1. 4H-silicon carbide, (B<sub>Si</sub>–C<sub>Si</sub>) defect complex, 4H polytype, charge 0, spin 1/2, on the quasi-cubic site of Si and the quasi-cubic site of Si, about C1 symmetry, nucleus: Si with 4 C at 1.86 to 1.92 Å, 1.92 Å from the atom with the most spin: DFT-HSE06 (remark: the isotropic part lacks core polarization) weakest principal silicon-29 hyperfine coupling 28.6 MHz, middle principal silicon-29 HFC value by magnitude 30.8 MHz, largest-magnitude principal component of A(²⁹Si) 33.9 MHz
2. baddeleyite-type hafnium dioxide, (Lu<sub>Hf</sub>–Ta<sub>Hf</sub>) defect complex, lowest-energy configuration for each charge state: DFT-HSE06 (remark: the supercell may bias an open shell's anisotropy; not checked against measurements) lowest principal value of the force dipole tensor at defect charge q = +1, Fermi level at the top of the valence band (positive when it dilates the crystal) 1.5 eV, intermediate principal component of the defect elastic dipole in charge state +1, Fermi energy at the valence-band maximum, positive for a defect that expands the host 2.8 eV, most positive principal value of the elastic dipole tensor for charge state +1, Fermi level pinned at the VBM (positive for an expansive defect) 3.7 eV
3. a-SiO<sub>2</sub> surface with an areal OH density of 4.1 × 10¹⁴ cm⁻², reaction O-H* + O-Ti(OEt)3* → (O)2Ti(OEt)2* + EtOH (later ligand exchange; following O-H* + Ti(OEt)4 → O-Ti(OEt)3* + EtOH; the grafted Ti is bonded to one O of the surface), periodic cell with a 1.45 nm² cross section: r2SCAN+rVV10 (remark: not checked against measurements; may be largely strain; one patch of a glass that a learned potential made) reaction energy ΔE with the products at infinite separation 1.15 eV, ΔE<sub>r</sub> to the adsorbed state, before desorption 0.04 eV, gaseous product desorption energy 1.11 eV
4. palladium monosilicide in Pnma, MnP-type, b < a < c, uniaxial tension along [010], all other stress components relaxed: DFT-r2SCAN (remark: past the first instability in r2SCAN) ε<sub>trans</sub> along [100] at ε<sub>axial</sub> = +15% -3.1 %, ε<sub>trans</sub> along [100] at ε<sub>axial</sub> = +17.5% -3.3 %, ε<sub>trans</sub> along [100] at ε<sub>axial</sub> = +20% -3.5 %, ε<sub>trans</sub> along [100] at ε<sub>axial</sub> = +21.2% -3.6 %, ε<sub>trans</sub> along [100] at ε<sub>axial</sub> = +22.5% -3.7 %
5. hexagonal La2O3 in P-3m1, Si on La's site next to Zr on La's site, charge +1, spin 1/2, about Cs symmetry, nucleus: La with 7 O at 2.40 to 2.66 Å, 4.01 Å from the atom with the most spin, mean of 2 alike: DD-PBE0 on HSE06 geometries (remark: hardly checked against measurements for such a metal; this charge is never the stable one; the isotropic part lacks core polarization) ¹³⁹La Fermi contact hyperfine coupling 20.6 MHz, lanthanum-139 axial hyperfine parameter b (with A∥ = a + 2b) 0.89 MHz
6. LaCl<sub>3</sub>(10-10) facet, ligand transfer Cl* + H(Me2amd) → Me2amd* + HCl (Me2amd = N,N'-dimethylacetamidinate), which hands Me2amd to a top La atom (originally bonded to 8 Cl), lateral cell area of 1.96 nm²: r2SCAN+rVV10 N-La separation at the saddle point (bond formed in the reaction) 2.45 Å, H-Cl separation at the saddle point (bond formed in the reaction) 1.50 Å, H-N separation at the saddle point (bond broken in the reaction) 1.32 Å, Cl-La separation at the saddle point (bond broken in the reaction) 4.09 Å, lower bound on the magnitude of the transition-state imaginary frequency 82 cm⁻¹
7. the reaction Si2H6* → 2 SiH3* on Si-terminated PtSi(011) (axes b < a < c) precovered with 3.8 CH2CHCH2 per nm², 1.58 nm² cell: harmonic transition-state theory on RPBE//rev-vdW-DF2 (remark: the barrier may be too high, as the path starts above the reactants' lowest state; the reactant is unbound in this method, so this means little) base-10 logarithm of the forward reaction rate constant in s⁻¹ at 200 °C -6.9, base-10 logarithm of the forward reaction rate constant in s⁻¹ at 300 °C -3.7, base-10 logarithm of the forward reaction rate constant in s⁻¹ at 400 °C -1.6
8. cubic yttrium(III) oxide in Ia-3, (Si<sub>Y</sub>–H<sub>i</sub>) defect complex, charge +2, on the Y site with 6 O at 2.25 to 2.33 Å, atom: O with 1 H at 0.99 Å, 3 Y at 2.26 to 2.31 Å and 1 O at 2.58 Å, 1.0 Å from the defect: r2SCAN ΔSCF (remark: such values missed their lab check) binding-energy shift of the O 1s photoemission peak from its position in the defect-free material 2.55 eV, initial-state contribution to the O 1s core-level shift relative to the perfect crystal 1.80 eV, screening contribution to the O 1s binding-energy shift with respect to the pristine crystal 0.75 eV
9. SiO2 on Si(001) (model 3), O atom (bonded to 2 Si at 1.59 to 1.70 Å with an angle of 151°; 3.8 Å from the defect's centre; 0.2 Å into the Si from the interface) at a Si vacancy (charge +1; spin moment 1 μB; 3.4 Å into the Si from the interface) in a stack: PBEsol ΔSCF on HSE06 geometries (remark: atoms' shifts narrowly missed their lab check; one small model of the interface; the mean of any spin-split line; atoms move off their sites; the defect has rebonded away from its first site) O 1s core-level shift relative to the same atom in the defect-free structure 0.88 eV
10. freestanding (101)-oriented tetragonal ZrO<sub>2</sub> (P42/nmc) thin film with a thickness of 6 cation layers, Miller-indexed on a 3.6 × 3.6 × 5.2 Å cell, 1×2 surface supercell, no adsorbates, 1 Si replacing Zr per 91 Å² cell in the first subsurface cation layer: r2SCAN+rVV10 (remark: not checked against measurements) mean doping-induced bond-vector change in cation layer 1 from the dopant-side face 0.25 Å, mean doping-induced bond-vector change in cation layer 2 from the dopant-side face 0.20 Å, mean doping-induced bond-vector change in cation layer 3 from the dopant-side face 0.11 Å, mean doping-induced bond-vector change in cation layer 4 from the dopant-side face 0.04 Å, mean doping-induced bond-vector change in cation layer 5 from the dopant-side face 0.03 Å, mean doping-induced bond-vector change in cation layer 6 from the dopant-side face 0.04 Å
11. wurtzite gallium(III) nitride, (F<sub>N</sub>–In<sub>Ga</sub>) defect complex, charge +1, spin 1/2, about Cs symmetry, nucleus: Ga with 3 N at 1.90 to 1.91 Å and 1 F at 2.10 Å, 3.33 Å from the atom with the most spin, mean of 2 alike: r2SCAN on HSE06 geometries (remark: this charge is never the stable one; the isotropic part lacks core polarization; in a test radical the isotropic part was over 25% off the all-electron value) isotropic hyperfine parameter a(⁶⁹Ga) 60.9 MHz, b(⁶⁹Ga) (axial hf term, A∥ = a + 2b) 10.4 MHz
12. Hf<sub>0.25</sub>Zr<sub>0.75</sub>O<sub>2</sub>:Ti (Pca2₁, Ti on 3.12% of cation sites), stress-free, single Zr<sub>24</sub>Hf<sub>7</sub>TiO<sub>64</sub> special quasirandom structure, collective polarization reversal through the Pbcm intermediate with oxygen crossing the cation planes: DFT-PBEsol (remark: not checked against measurements) polarization reversal barrier 136.1 meV per formula unit, energy difference between the reversed and initial states at fixed dopant positions 0.1 meV per formula unit, P<sub>sp</sub> (half the switching charge along c) 67.2 μC/cm2
13. zircon-type hafnium orthosilicate, Mn<sub>Si</sub>: DD-RSH-CAM (remark: this method missed its lab check) lowest charge state that is stable -2 e
14. short-circuited metal/ferroelectric/metal stack of wurtzite Al<sub>0.67</sub>Sc<sub>0.33</sub>N (0001) on Mo(110), topped by W(110), 8 cation planes thick, ordered alloy with zigzag chains of the rarer cation, bcc Mo and bcc W strained to fit the film, abrupt single-domain model: r2SCAN+rVV10 (remark: not checked against measurements) lower principal strain of the bottom electrode to fit the film (positive if tensile) -4.3 %, higher principal strain of the bottom electrode to fit the film (positive if tensile) 3.6 %, lower principal strain of the top electrode to fit the film (positive if tensile) -4.7 %, higher principal strain of the top electrode to fit the film (positive if tensile) 3.2 %
15. CuAl2 in I4/mcm, interstitial O next to a vacancy of Cu: RPBE (remark: not checked against measurements) relative formation energy of O (most stable site = 0) under extreme Cu-rich conditions, at which a native defect forms at no energy cost 1.10 eV, relative formation energy of O (most stable site = 0) under extreme Al-rich conditions, at which a native defect forms at no energy cost 0.35 eV, defect formation energy relative to the lowest-energy O site, with chemical potentials halfway between their extremes 0.72 eV
16. substitutional tungsten (W_Zn) with additional hydrogen near the a-Al<sub>2</sub>O<sub>3</sub>/a-InGaZn<sub>4</sub>O<sub>7</sub> heterointerface, in the amorphous Al<sub>2</sub>O<sub>3</sub>, 0.0 Å away from interface 1: DFT-HSE06 (remark: one site in one model; one charge is only metastable; the passivant doesn't stay bonded at the defect; includes a wider rearrangement of the stack; its depth differs with its charge; this method missed its lab check) (+2/+1) charge transition level above the a-InGaZn<sub>4</sub>O<sub>7</sub> VBM 3.72 eV
17. bixbyite indium sesquioxide in Ia-3, (N<sub>O</sub>–Ti<sub>In</sub>) defect complex, charge +3, spin 1/2, on the In site with 6 O at a mean 2.19 Å, about C1 symmetry, nucleus: In with 5 O at 2.10 to 2.16 Å, 3.53 Å from the atom with the most spin: DFT-HSE06 e²Qq/h of ¹¹⁵In 240 MHz, EFG asymmetry (V<sub>xx</sub> − V<sub>yy</sub>)/V<sub>zz</sub> 0.26, ∫(ρ↑ − ρ↓) dV over the atom's Voronoi cell 0.004 electrons, integrated p spin density inside the atomic PAW sphere 0.001 electrons, atomic d spin population ρ<sub>d</sub> (PAW sphere) 0.001 electrons
18. pristine GaP(110) surface, etch step *PH + HF(g) → F (on 1 Ga) + *PH-H (HF splitting its H-F bond; once the site has reacted with 1 HF), lateral cell area of 1.25 nm²: transition-state theory on RPBE//r2SCAN+rVV10 (remark: not checked against measurements; a higher saddle may lie on the way) log10 of the rate per vacant site in s⁻¹ for barrier crossing from the gas phase, 1 Torr and 250 °C -2.8, log10 of the rate per vacant site in s⁻¹ for barrier crossing from the gas phase, 1 Torr and 600 °C -0.5, log10 k (k in s⁻¹) at 25 °C, starting from the adsorbed state -5.6, log10 k (k in s⁻¹) at 250 °C, starting from the adsorbed state 2.4, log10 k (k in s⁻¹) at 600 °C, starting from the adsorbed state 6.8
19. clean Pd(111), Cl atom (bonded to 3 Pd of the surface; one of 2 alike) of reacted Cl2 (split into 2 × Cl (on Pd)), areal coverage of 0.95 per square nanometer: r2SCAN+rVV10 (remark: other products may be lower) shortest Cl–Pd bond length to the surface 2.42 Å, maximum Cl–Pd bond distance to the substrate 2.43 Å, height relative to the topmost heavy atom of the surface before adsorption 1.8 Å
20. gas-phase ion-pair formation e⁻ + HfF2(NMe2) → HfF2⁻ + NMe2⁺ (rearranged) + e⁻: B2GP-PLYP-D3(BJ)//ωB97X-D3(BJ) (remark: not checked against measurements) thermodynamic threshold (T = 0 K) 8.92 eV
21. H/Si(111) at a coverage of one H on every top-layer Si atom, etch step (*Si)SiI3 + HI(g) → *SiH + SiI4(g) (HI breaking the last Si-Si back bond; once the site has reacted with 2 HI), periodic slab with a lateral area of 1.15 nm²: r2SCAN+rVV10 (remark: not checked against measurements; may include the relief of strain in an etched pit; other bonds change too) reaction energy from separated reactants to adsorbed products -1.02 eV
22. 2H-molybdenum(IV) sulfide, (N<sub>S</sub>–W<sub>Mo</sub>) defect complex, 2H polytype, at the measured lattice, charge 0, Cs symmetry, local vibrational mode: the 2nd highest of 3: DFT-HSE06 harmonic frequency ω 581 cm⁻¹
23. β-gallia, (Ca<sub>Ga</sub>–Zn<sub>Ga</sub>) defect complex, charge -1, spin 1/2, on the Ga site with 4 O at a mean 1.84 Å and the Ga site with 6 O at a mean 2.00 Å, about C1 symmetry, nucleus: O with 3 Ga at 1.86 to 1.98 Å, 2.98 Å from the atom with the most spin: DFT-HSE06 integrated p spin density inside the atomic PAW sphere 0.021 electrons
24. beta-silicon nitride, (C<sub>Si</sub>–Hf<sub>Si</sub>) defect complex, charge 0, atom: C with 3 N at 1.35 to 1.40 Å, part of the defect: HSE06 ΔSCF on r2SCAN geometries (remark: such values missed their lab check) C 1s binding energy minus that of carbon substituting for silicon in charge state 0 -0.33 eV